{"formula": "gas-phase reaction SnH3I → SnH3 + I", "xc": "PBE0-D3(BJ)", "Sn-I distance to the leaving ligand in the reactant [Å]": 2.686, "total Wiberg-Mayer bond order to the leaving ligand": 0.95, "relaxed force constant of the bond that breaks [N/m]": 155, "Bader charge on the leaving ligand in the reactant [e]": -0.44, "electronic dissociation energy to unrelaxed fragments [kJ/mol]": 306}